Simulation summary

crystal	symmetry	system	functional	remark	result
aqueous conversion of [Bi(NH3)4(H2O)4]³⁺ (dodecahedral, singlet) to [Bi(NH3)4(H2O)2]³⁺ (octahedral, singlet)	-	balanced with H2O(l)	ωB97M-V/SMD//B3LYP-D4 with 12 explicit outer waters and a learned potential's vibrations	not checked against measurements; unsure by about 10 kJ/mol	ΔG° at 25 °C 16.0 kJ/mol
β-Si3N4(0001) with 6.0 OH and 6.0 NH per nm²	-	Hf(NO3)4 adsorbed, 1.50 nm² cell	optB88-vdW//r2SCAN+rVV10	not checked against measurements; includes a surface proton's move; the slab has a lower form	energy change on adsorption of the intact molecule (negative if bound) -1.87 eV
bare amorphous InGaZnO4	-	surface Zn atom (bonded to 3 O, and to O of the adsorbate; 1.6 Å below the adsorbate-free surface's top heavy atom) beside reacted hexafluoroacetylacetone (enol) (split into C5HF6O2 (on In and Zn) and H (on O)), coverage 0.86 per nm²	HSE06 ΔSCF on r2SCAN+rVV10 geometries	its lab check passed, but had no case like this; one small patch, and a learned potential made the glass; other products may be lower	ΔBE(Zn 2p3/2) vs. the substrate peak 0.40 eV
clean TiSi₂(001) with the C54 structure	-	reaction BuSH → C4H9S* + H* (by C-H scission; BuSH = butanethiol), surface cell area 1.57 nm², p = 10 Pa	transition-state theory on r2SCAN+rVV10	this method missed its lab check on sticking probabilities; other bonds change too; the slab has a lower form; with estimated vibrations	log10 of the forward prefactor in s⁻¹ at 250 °C, with the adsorbed state as the initial state 12.9; log10 of the forward rate constant from the adsorbed state (s⁻¹) at 250 °C 3.8
amorphous GaZnO_x (Ga/Zn = 1/5)	-	Zn atom (bonded to 4 O; 2.78 Å from the defect) at interstitial H (charge -1; as H on metal; nearest metals Zn at 1.6 Å, Zn at 1.7 Å, Zn at 2.2 Å, Zn at 2.8 Å and Zn at 3.2 Å)	DFT (r2SCAN)	not checked against measurements; a learned potential made the glass; usually not the lowest form at this charge; includes a lasting rearrangement of the glass; without the cell's charged background, about 0.2 eV higher per unit of positive charge; with the core hole its sign may differ	initial-state Zn 1s binding energy relative to the average for zinc in the defect-free film -0.21 eV; Zn 1s binding energy shift in the initial-state approximation, relative to the same atom without the defect -0.48 eV
Ge-terminated Si(001)-(2×1), clean apart from the reaction site, with Ge as the top atomic layer	-	reaction SiHCl2* → SiCl2* + H* (decomposition of an adsorbed fragment; the group's H moves to a surface Ge atom that is two bonds from its site, and its Si atom bonds to a surface Ge atom that is three or more bonds from its site) at the two atoms of one dimer (Ge-SiHCl2 and Ge-H), A = 2.36 nm² per surface cell	RPBE//r2SCAN+rVV10	r2SCAN+rVV10 missed its lab check on barriers; a bare dimer is flat rather than buckled in some state; a lower path may exist; a spin crossing wasn't calculated; its electronic state is in doubt	energy barrier 1.67 eV; backward barrier from an intermediate 0.32 eV
trigonal Al₃Pt₂	#164	-	DFT (PBEsol)	not checked against measurements	a-axis Drude plasma energy squared 35.2 eV²; c-axis Drude plasma energy squared 18.4 eV²
zinc-blende AlAs	F-43m	interstitial Si, charge +2, no free-carrier scattering, 1e20 defects/cm³	r2SCAN + T-matrix and Boltzmann transport	this method missed its lab check on dopants that give free carriers; the defect's scattering is probably a little low	κ_lat at 300 K with boundary scattering (L = 20 nm) 6.17 W/mK; κ_lat at 300 K with boundary scattering (L = 100 nm) 11.5 W/mK; κ_lat at 300 K with boundary scattering (L = 1000 nm) 18.3 W/mK
reaction NHBr(g) + e⁻ → NH(g) + Br⁻(g)	-	-	B2GP-PLYP-D3(BJ)//ωB97X-D3(BJ)	not checked against measurements	thermodynamic threshold energy at 0 K -1.20 eV
initially bare amorphous HfO₂ surface after substitution of 2 F for each of 0.8 O atoms per nm²	-	reaction O(surface) + F2(g) → 2 F(surface) + 1/2 O2(g), surface area of 1.20 nm² per cell	RPBE//r2SCAN+rVV10	not checked against measurements; one patch of a glass that a learned potential made	mean ΔE_rxn from zero up to this coverage -5.44 eV
cubic nickel disilicide	#225	free-standing 0.62 nm thick (111) film, slab of 6 atomic layers cleaved to leave Si 0.78 Å above the underlying Ni plane on each face	DFT (r2SCAN)	a slightly lower magnetic state may exist	g(EF), electronic density of states per atom at the Fermi level 0.700 states/(eV atom)
N dangling bond (backed by two Si) near the interface of Si₃N₄ on Si(001)	-	z = 4.4 Å into amorphous Si₃N₄, with z = 0 at interface 1	HISS	one site in one model; one charge is only metastable; the same calculation in HSE06 missed its lab check	thermodynamic transition level ε(+1/0) relative to the Si valence band maximum -1.14 eV
Si(nPr)Cl3 adsorbed on amorphous SiO2 with 2.1 OSiMe3 and 2.1 OH per nm²	-	coverage 0.69 per nm², intact	RPBE-D3//r2SCAN+rVV10	not checked against measurements; distant slab atoms move, so it may depend on the cell's size; one small patch, and a learned potential made the glass; the surface is metastable, as it has a lower form	adsorption energy E_ads (negative = exothermic) -0.63 eV
gas-phase dissociative ionization e⁻ + CH3CF2 → CH2=CF2 + H⁺ + 2 e⁻	-	parent molecule: 1,1-difluoroethyl radical	ωB97M-V//ωB97X-D3(BJ)	not checked against measurements	thermodynamic threshold energy at 0 K 15.11 eV
Ti-terminated rock-salt TiN(111) / C54 TiSi2(001) junction	-	bottom-to-top sequence, commensurate at 7:3 surface unit cells, largest strain 2.3%, close-packed rows of consecutive crystals misoriented by 18°, indexed with a < b < c	DFT (r2SCAN)	this method missed its lab check; an idealized interface	work of adhesion between TiN (bottom) and TiSi₂ (top) 3.89 J m-2
one Al atom replacing one Si atom 5.1 Å under the Si-terminated (011) face of PtSi	-	axis convention b < a < c	BEEF-vdW on rescaled rev-vdW-DF2 geometries	the same calculation in rev-vdW-DF2 missed its lab check on pure metals	reaction energy ΔE for host + Al(s) → Al-substituted host + Si(s) -0.82 eV
the reaction CH2CHCH* → CH2CHC* + H* on Rh(111)	-	-	r2SCAN+rVV10//rev-vdW-DF2	not checked against measurements; the slab's lower magnetic state isn't used	ΔE_rxn (species adsorbed separately) -0.28 eV
adsorbate-free CoSi₂(111) cut to expose an intact Si-Co-Si sandwich layer	-	C atom (bonded to 2 H, C and S) of intact adsorbed EtSH, θ = 0.91 nm⁻²	r2SCAN ΔSCF on r2SCAN+rVV10 geometries	its lab check passed, but had no case like this	binding energy of the C 1s photoemission line (zero at the Fermi level, calibrated using one measured line) 284.83 eV
MoBr adsorbed on Mo(111)	-	-	rev-vdW-DF2	-	shortest molybdenum-molybdenum bond from adsorbate to surface 2.46 angstrom; shortest adsorbate-to-substrate Br–Mo bond distance 2.64 angstrom; length of the Mo–Br bond in the adsorbed state 2.60 angstrom
cubic nickel monoaluminide	#221	Al on Ni's site paired with one Ni vacancy	DFT (r2SCAN)	not checked against measurements	pairing energy (Ni vacancy and Al on Ni's site, energy released on pairing) 0.06 eV
adsorbed Al(N(CH₃)₂)I2 on the Al-terminated (110) facet of Al₃Ti	-	-	r2SCAN+rVV10//rev-vdW-DF2	the same calculation in rev-vdW-DF2 missed its lab check on binding energies	adsorption Gibbs free energy ΔG_ads(T, p) at T = 200 °C and p = 10 Pa, harmonic approximation -1.32 eV; adsorption Gibbs free energy ΔG_ads(T, p) at T = 300 °C and p = 10 Pa, harmonic approximation -1.02 eV; adsorption Gibbs free energy ΔG_ads(T, p) at T = 400 °C and p = 10 Pa, harmonic approximation -0.72 eV
Pt in place of one Si atom 2.7 Å below the Si-terminated IrSi(011) surface	-	axes b < a < c	r2SCAN+rVV10 on rescaled rev-vdW-DF2 geometries	the same calculation in rev-vdW-DF2 missed its lab check on pure metals	reaction energy ΔE for host + Pt(s) → Pt-substituted host + Si(s) 3.29 eV
ZrO₂:Ga (12.5 cat%) in the monoclinic P21/c phase with compensating V_O on 3.12% of sites	-	in-plane cell vectors of the polar phase's (111) plane scaled by -2% biaxial strain, own orientation of lowest energy, one special quasi-random Zr₂₈Ga₄O₆₂ cell	r2SCAN+rVV10	the monoclinic phase is strongly distorted	mass density 5.748 g/cm3; effective polar phonon frequency ω_eff 308 cm-1
amorphous indium gallium zinc oxide with an atomic ratio of In:Ga:Zn = 4:2:3	-	O atom (bonded to 3 In and 1 Ga; 3.17 Å from the defect) at an O vacancy holding one H (charge -1; as H on metal; the missing O was bonded to 2 In and 1 Ga; nearest metals In at 1.9 Å, In at 2.1 Å, Ga at 2.9 Å, In at 3.1 Å and Ga at 3.2 Å)	HSE06 on r2SCAN geometries	such values missed their lab check; a learned potential made the glass; it may ionize in a larger cell; metals trap two of the electrons, and in HSE06 such forms are almost never as stable as charge +1; includes a lasting rearrangement of the glass; the sign means little, as η is near 1	C_Q(¹⁷O) -4.04 MHz
tetragonal zirconium silicate	#141	point defect V_Zr, charge -3, spin 1/2, about Cs symmetry, nucleus: Zr with 8 O at 2.13 to 2.28 Å, 4.59 Å from the atom with the most spin	DD-PBE0 on HSE06 geometries	this charge is never the stable one; the state is in doubt	e²qQ/h (⁹¹Zr) -21.3 MHz; net spin within the atom's Voronoi cell -0.001 electrons
Ge dangling bond (Ge_3≡Ge•) with added Cl near the Al₂O₃/Ge(001) interface	-	0.5 Å deep in Ge, interface 2, bottom Ge(001)/Al₂O₃ interface	DFT (r2SCAN)	one site in one model; the site was built around H, so may be tight; a lower structure may be missing; not checked against measurements	defect passivation energy with chemical potentials set by Cl₂ molecules (Fermi energy at Ge midgap, negative if exothermic) -1.19 eV; ΔE_rxn for passivation (HCl in, 1/2 H₂ out, EF at Ge midgap, neg. = exothermic) -0.22 eV
Ga-substituted Al₀.₆₇Sc₀.₃₃N in the layered hexagonal phase, kept flat, with Ga at 8.33% cation-site occupancy	-	lattice-matched in plane to wurtzite (0001), biaxially strained by -2%, one SQS supercell (Al₂₈Sc₁₆Ga₄N₄₈)	HSE06 on r2SCAN+rVV10 geometries	not checked against measurements	total energy difference with respect to the wurtzite-phase film 390.7 meV per formula unit
the gas-phase reaction [Ga(OEt)3]2 → 2 Ga(OEt)3	-	-	ωB97M(2)//PBE0-D3(BJ)	not checked against measurements	reaction enthalpy for dissociation at 298 K 208.2 kJ/mol
gaseous IrMe(CO)	-	name: carbonyl(methyl)iridium	binary-encounter-Bethe (BEB) theory on Hartree-Fock orbitals with an ωB97M-V threshold	not checked against measurements; Hartree-Fock's electronic state may differ from DFT's	ionization rate constant Kiz for Maxwellian electrons at Te = 2 eV 6.4e-16 m³/s; ionization rate constant Kiz for Maxwellian electrons at Te = 3 eV 3.9e-15 m³/s; ionization rate constant Kiz for Maxwellian electrons at Te = 5 eV 2.1e-14 m³/s; ionization rate constant Kiz for Maxwellian electrons at Te = 10 eV 9.4e-14 m³/s
slab model of the orthorhombic Pca21 Hf₀.₅Zr₀.₅O₂ (001) surface (free-standing, 6 cation layers)	-	c is the polar axis, cation planes alternate between Hf and Zr, top and bottom surfaces each gain 1 HCl per cell (26 Å²), face names follow the as-cut polarization	r2SCAN+rVV10	not checked against measurements; the film left that phase as it relaxed, and what it became depends on the search	average cation–OH bond length for 2-fold coordinated OH on the negative polar surface 2.07 angstrom; average QTAIM charge of OH with 2 cation neighbors at the surface with negative polarization charge -0.65 e
gas-phase dissociative electron attachment e⁻ + SiMe2(NH2)2 → SiMe(NH2)2⁻ + CH3	-	-	CCSD(T)//ωB97X-D3(BJ)	not checked against measurements	thermodynamic threshold energy at 0 K 3.15 eV
gas-phase reaction SbH2Br → SbH + HBr	-	-	ωB97M-V//PBE0-D3(BJ)	not checked against measurements; spin-contaminated; the products need a change of spin	Δ‡H at 298 K (one step) 205.1 kJ/mol; Gibbs free energy of activation at 298 K and 1 bar (one step) 202 kJ/mol; Gibbs free energy of activation at 500 K and 1 bar (one step) 200 kJ/mol; Gibbs free energy of activation at 700 K and 1 bar (one step) 198 kJ/mol